| compound | case | method | remark | result |
|---|---|---|---|---|
| a Ga vacancy with added 3 H near the interface of amorphous SiO2 on amorphous InGaZnO4 | 2.6 Å into the amorphous InGaZnO4 from interface 1 | HSE06 | one site in one model; the passivant doesn't stay bonded at the defect | total spin magnetization in charge state +5 1 μ_B; largest atomic Hirshfeld spin population, on O, charge state +5 0.47 μ_B |
| Si dangling bond (backed by three C) with B in place of the Si near the interface of SiO2 on the polar faces of 4H-SiC (model 3) | 4H-SiC(0001) Si-face/SiO$_{2}$, interface no. 1, 0.7 Å on the semiconductor side | HSE06 | one site in one model | total spin magnetization in charge state -1 1 μ_B; d(B–C), shortest bond of the B atom, q = -1 1.656 Å; IAO-based partial atomic charge on B at total charge -1 -0.03 e; largest atomic Hirshfeld spin population, on B, charge state -1 0.27 μ_B |
| C substituting for O, with H added, near the a-HfO$_{2}$/a-In$_{2}$O$_{3}$ interface | 2.3 Å into the a-In$_{2}$O$_{3}$ from interface 1 | HSE06 | one site in one model; the passivant doesn't stay bonded at the defect; its depth differs with its charge | total spin magnetization in charge state +7 0.00 μ_B |
| N on O's site near the interface of monoclinic HfO2(001) on amorphous SiO2 | site 0.5 Å deep in the monoclinic HfO$_{2}$ layer from interface 2, with 2 Hf and 1 Si as bonding partners | HSE06 | one site in one model | total spin magnetization in charge state +2 1 μ_B; d(N–Si), shortest bond of the N atom, q = +2 1.724 Å; IAO-based partial atomic charge on N at total charge +2 -0.75 e; largest atomic Hirshfeld spin population, on N, charge state +2 0.73 μ_B |
| Zn_S point defect in suspended monolayer 2H-WS$_{2}$ | - | HSE06 | such sites, shapes and spins missed their lab check | total spin magnetisation (q = -1) 1 μ_B; Zn–W bond length to the nearest neighbor (q = -1) 2.57 Å; atomic charge of Zn by Bader partitioning, total charge -1 0.33 e |
| a Si vacancy near the interface of Si3N4 on Si(111) | 3.7 Å into the Si from interface 1, at a site bonded to 4 Si | HSE06 | one site in one model; the defect moves or rebonds away from this site | total spin magnetization in charge state -2 0.00 μ_B; nearest Si–Si spacing across the vacancy for q = -2 3.40 Å |
| Ga on Al's site near the interface of amorphous Al2O3 on amorphous InGa3Zn2O8 | 1.2 Å into the amorphous Al2O3 from interface 2, at a site bonded to 4 O | HSE06 | one site in one model | total spin magnetization in charge state 0 0.00 μ_B; d(Ga–O), shortest bond of the Ga atom, q = 0 1.888 Å; IAO-based partial atomic charge on Ga at total charge 0 1.10 e |
| extra O atom at an interstitial site near the amorphous Al$_{2}$O$_{3}$/amorphous SiO$_{2}$ interface | on the a-Al$_{2}$O$_{3}$ side, 0.9 Å from interface 2, bonds to Al: 4 at charge +2, 4 at charge -2 | HSE06 | one site in one model; the defect moves or rebonds away from this site; a charge may be bound only by the small cell | total spin magnetization in charge state -1 1 μ_B; d(O–Al), shortest bond of the O atom, q = -1 1.734 Å; IAO-based partial atomic charge on O at total charge -1 -0.90 e; largest atomic Hirshfeld spin population, on O, charge state -1 0.56 μ_B |
| Ga dangling bond (backed by two As and one O) with Si in place of the Ga near the interface of Al2O3 on cation-terminated In0.5Ga0.5As(001) | depth 0.3 Å in In$_{0.5}$Ga$_{0.5}$As from interface 2, between its lower cation-terminated (001) face and Al$_{2}$O$_{3}$ | HSE06 | one site in one model | total spin magnetization in charge state +1 1 μ_B; d(Si–O), shortest bond of the Si atom, q = +1 1.623 Å; IAO-based partial atomic charge on Si at total charge +1 0.71 e; largest atomic Hirshfeld spin population, on Si, charge state +1 0.50 μ_B |
| Ga vacancy near the SiO$_{2}$ interface on both polar faces of GaN | 3.9 Å into GaN from interface 2, N-polarity (000$\bar{1}$) face of GaN touching SiO$_{2}$, 4 bonds to N | HSE06 | one site in one model; the defect moves or rebonds away from this site | total spin magnetization in charge state +1 0.00 μ_B; nearest N–N spacing across the vacancy for q = +1 1.12 Å |
| interstitial H near the interface of nitrided SiO2 on Si(110) | d = 0.5 Å from interface 1 into a-SiO$_{2}$, bonding: 1 N (q = +1), 1 Si (q = -1) | HSE06 | one site in one model; the H stays a proton, with its electrons on the stack's own atoms | total spin magnetization in charge state 0 1 μ_B; d(H–N), shortest bond of the H atom, q = 0 1.013 Å; IAO-based partial atomic charge on H at total charge 0 0.31 e; largest atomic Hirshfeld spin population, on Si, charge state 0 0.38 μ_B |
| O vacancy with added H and OH near the interface of amorphous SiO2 on monolayer MoS2 | 1.8 Å into the a-SiO$_{2}$ from interface 1 | HSE06+D3(BJ) | one site in one model | total spin magnetization in charge state 0 0.00 μ_B |
| extra O atom at an interstitial site near the amorphous ZrO$_{2}$/amorphous Al$_{2}$O$_{3}$ interface | a-Al$_{2}$O$_{3}$ side, 4.9 Å from interface 1, nearest neighbors 2 Al and 1 O (q = +2), 4 Al (q = -2) | HSE06 | one site in one model | total spin magnetization in charge state 0 0.00 μ_B; length of the shortest bond formed by the O atom, with O, in the 0 charge state 1.454 Å; IAO-based partial atomic charge on O at total charge 0 -0.45 e |
| Ga dangling bond with three N back-bonds plus an added Cl atom near the interface between Si$_{3}$N$_{4}$ and the polar faces of Al$_{0.25}$Ga$_{0.75}$N | in the Al$_{0.25}$Ga$_{0.75}$N layer, 0.6 Å from its metal-polar (0001) boundary with Si$_{3}$N$_{4}$ (interface 1) | HSE06 | one site in one model; the passivant also bonds to other atoms | total spin magnetization in charge state +1 1 μ_B; d(Cl–Ga), shortest bond of the Cl atom, q = +1 2.200 Å; IAO-based partial atomic charge on Cl at total charge +1 -0.16 e; largest atomic Hirshfeld spin population, on N, charge state +1 0.62 μ_B |
| interstitial N in the Si$_{4}$O$_{5}$N$_{2}$/Si(001) interface region | interface 2, 1.5 Å deep in Si, 3 bonded Si neighbours when charged +1, 2 when charged -1 | HSE06 | one site in one model; its rebonding leaves an atom further out short of a bond | total spin magnetization in charge state 0 1 μ_B; d(N–Si), shortest bond of the N atom, q = 0 1.740 Å; IAO-based partial atomic charge on N at total charge 0 -1.04 e; largest atomic Hirshfeld spin population, on Si, charge state 0 0.49 μ_B |
| In-for-P substitution near the interface of pseudomorphic In$_{0.5}$Ga$_{0.5}$As on InP(001) | depth 8.1 Å in InP from interface 1, 4 In nearest neighbours | HSE06 | one site in one model | total spin magnetization in charge state 0 2 μ_B; length of the shortest bond formed by the In atom, with In, in the 0 charge state 2.696 Å; IAO-based partial atomic charge on In at total charge 0 -0.18 e; largest atomic Hirshfeld spin population, on In, charge state 0 0.54 μ_B |
| interstitial H near the orthorhombic Hf$_{0.5}$Zr$_{0.5}$O$_{2}$(100)/amorphous Al$_{2}$O$_{3}$ interface | 0.2 Å on the Hf$_{0.5}$Zr$_{0.5}$O$_{2}$ (orthorhombic) side of interface 2, bonded to 1 oxygen at charge +1 but to 1 aluminum at charge -1 | HSE06 | one site in one model | total spin magnetization in charge state +1 0.00 μ_B; d(H–O), shortest bond of the H atom, q = +1 0.992 Å; IAO-based partial atomic charge on H at total charge +1 0.36 e |
| H at an interstitial site near the interface between the WSe$_{2}$ monolayer and its amorphous HfO$_{2}$ overlayer | interface 2, 0.4 Å deep in monolayer WSe$_{2}$, binds 1 O when in charge state +1 and 2 Hf when in charge state -1 | HSE06+D3(BJ) | one site in one model | total spin magnetization in charge state 0 1 μ_B; d(H–Se), shortest bond of the H atom, q = 0 1.554 Å; IAO-based partial atomic charge on H at total charge 0 0.05 e; largest atomic Hirshfeld spin population, on W, charge state 0 0.63 μ_B |
| H at an interstitial site near the interface between the MoS$_{2}$ monolayer and its amorphous Al$_{2}$O$_{3}$ overlayer | interface 1, 0.4 Å deep in monolayer MoS$_{2}$, binds 1 O when in charge state +1 and 1 S when in charge state -1 | HSE06+D3(BJ) | one site in one model; its depth differs with its charge | total spin magnetization in charge state +1 0.00 μ_B; d(H–O), shortest bond of the H atom, q = +1 0.982 Å; IAO-based partial atomic charge on H at total charge +1 0.41 e |
| interstitial H in the near-interface region of the Al$_{2}$O$_{3}$/In-terminated InP(001) system | 6.1 Å into the InP from interface 2, the lower cation-terminated (001) face of InP against Al2O3, bonded to 1 P at charge +1, bonded to 1 In at charge -1 | HSE06 | one site in one model; its depth differs with its charge | total spin magnetization in charge state -1 0.00 μ_B; d(H–In), shortest bond of the H atom, q = -1 2.033 Å; IAO-based partial atomic charge on H at total charge -1 -0.27 e |
| H_i near the HfO$_{2}$/SiO$_{2}$/Si$_{0.75}$Ge$_{0.25}$(001) interface (Si$_{0.75}$Ge$_{0.25}$ strained to Si) | 0.3 Å into the amorphous SiO2 from interface 4, the lower (001) face of Si0.75Ge0.25 against SiO2, bonded to 1 O at charge +1, bonded to 1 Si at charge -1 | HSE06 | one site in one model; its depth differs with its charge | total spin magnetization in charge state +1 0.00 μ_B; d(H–O), shortest bond of the H atom, q = +1 0.976 Å; IAO-based partial atomic charge on H at total charge +1 0.40 e |
| H interstitial near the interfaces of a HfO$_{2}$/SiO$_{2}$/Si(001) gate stack | located 1.3 Å into the amorphous HfO$_{2}$ film from interface 3, the second SiO$_{2}$/HfO$_{2}$ interface, attached to 1 O at charge +1 and to 2 Hf at charge -1 | HSE06 | one site in one model | total spin magnetization in charge state +1 0.00 μ_B; d(H–O), shortest bond of the H atom, q = +1 0.976 Å; IAO-based partial atomic charge on H at total charge +1 0.39 e |
| interstitial O near the orthorhombic Hf$_{0.5}$Zr$_{0.5}$O$_{2}$(100)/amorphous SiO$_{2}$ interface | on the a-SiO$_{2}$ side, 4.8 Å from interface 1, bonds to Si: 2 at charge 0, 2 at charge -2 | HSE06 | one site in one model; the defect moves or rebonds away from this site; its depth differs with its charge | total spin magnetization in charge state -2 0.00 μ_B; d(O–Si), shortest bond of the O atom, q = -2 1.586 Å; IAO-based partial atomic charge on O at total charge -2 -0.92 e |
| SiO2 on Si0.75Ge0.25(001) strained to Si | Si dangling bond (backed by two Si and one Ge, a model of the Pb1 centre) with B in place of the Si near the interface, 1.0 Å into the Si0.75Ge0.25 from interface 1 | HSE06 | one site in one model | total spin magnetization in charge state -1 1 μ_B; d(B–Si), shortest bond of the B atom, q = -1 1.975 Å; IAO-based partial atomic charge on B at total charge -1 -0.81 e; largest atomic Hirshfeld spin population, on B, charge state -1 0.44 μ_B |